DFT results

Formula & Space group & System & Functional & Calculated minimum direct band gap [eV] & expt. \\
\hline
MgCdSSe & P3m1 & -0.8% biaxial strain in the (10-10) plane & PBE & 1.383 & - \\
tetragonal S$_4$SnTi & I-4 & uniaxial strain ∥ [001]: -3% & GW (G₀W₀@PBE) & 2.575 & - \\
tetragonal LiNbO$_3$ & P4mm & applied [001]–[110] shear of +3.38% & PBEsol & 2.608 & unstrained LiNbO3 (R3c): smallest direct gap 3.9 eV (single crystal, 298 K, direct transition) \\
AsI3 & R-3 & -1% uniaxial strain along [1-100] & LDA & 2.122 & - \\